According to r2SCAN+rVV10, a shorted capacitor of wurtzite ZnO (0001) between CoAl(110) electrodes (8 cation planes thick, CsCl-type CoAl strained to fit the film, single domain, planes counted from the interface that the polarization points away from) (remark: not checked against measurements; an interface reacted) has an out-of-plane polar cation-anion offset in cation plane 7 of 0.65 Å and an out-of-plane polar cation-anion offset in cation plane 8 of 0.72 Å.

At the r2SCAN+rVV10 level, a shorted capacitor of tetragonal (P4mm) PbZr0.5Ti0.5O3 (001) between Rh(001) electrodes (16 cation planes thick, ending in (Zr,Ti)O2 below and PbO above, ordered alloy, fcc Rh strained to fit the film, single domain, polarized away from the top interface, planes counted from the interface that the polarization points away from) (remark: not checked against measurements; the electrode is strained by up to 6.0%; an interface reacted) shows an out-of-plane polar cation-anion offset in cation plane 7 of 0.46 Å, an out-of-plane polar cation-anion offset in cation plane 8 of 0.35 Å, an out-of-plane polar cation-anion offset in cation plane 9 of 0.46 Å, an out-of-plane polar cation-anion offset in cation plane 10 of 0.35 Å, an out-of-plane polar cation-anion offset in cation plane 11 of 0.46 Å and an out-of-plane polar cation-anion offset in cation plane 12 of 0.34 Å.